DFT results

CsSc₃Te₅ (P2₁/m) by G₀W₀@r2SCAN (with r2SCAN's spin-orbit coupling added) → smallest direct bandgap in single-shot GW (G₀W₀) with spin–orbit effects 1.20 eV, computed difference between the direct and fundamental band gaps (G0W0+SOC) 0.00 eV
Zr2TaWC4 (P63/mmc) by r2SCAN → E_form -0.72 eV per atom
sodium niobium oxide (P2/c) by r2SCAN → computed E_g 4.28 eV; vs expt.: NaNbO3 (Pbcm): band gap 3.4 eV (approximate typical value)
Ba4Ni21Ga11 (Pmm2) by r2SCAN → V/N 15.9 Å3/atom
Li₁₄MnN₅ (Cmcm) by r2SCAN → maximum local magnetic moment 3.18 Bohr magnetons, μ_0M_s 0.00 T, ferromagnetic stabilization energy relative to the lowest competing magnetic order -2 meV per magnetic atom
Ca₉Ge₂S₈ (P2) by r2SCAN → E_form -2.05 eV per atom
Ca₃Al₂Te₂O₁₂ (P1) by r2SCAN → modulus of rigidity 99 GPa, Young's modulus 248 GPa
LaYI₄Br₂ (C2) by HSE06 → V/N 51.0 Å3/atom
Ca(HSO₄)₂ (P1̄) by r2SCAN+rVV10 → magnetization M 0.00 μB per atom
LiHgZn₂AlS₅ (P1) by r2SCAN+rVV10 → E_form -1.01 eV per atom
Pb₂Y₂Bi₄O₁₁ (P1) by r2SCAN+U → E_form -2.00 eV per atom
AgGa₁₅As₁₅I(0001) surface (P3m1) by r2SCAN → γ_surf 0.55 J/m²
Rb₂KGaO(O₂)₂ (P1̄) by r2SCAN → ρ 3.79 g/cc, E_hull (compound itself excluded from the hull) 126 meV/atom, energy of cohesion 3.50 eV per atom
ZrNbTe₈(1 1 0) surface (P4/mcc) by r2SCAN+rVV10 → electron work function 4.99 eV
LiFeVO₄ (Cmcm) by r2SCAN+U → modulus of rigidity 49 GPa, Young's modulus 126 GPa
RbSc₃Ta₂W₂O₁₆ (C2/c) by HSE06 → magnetization M 0.00 μB per atom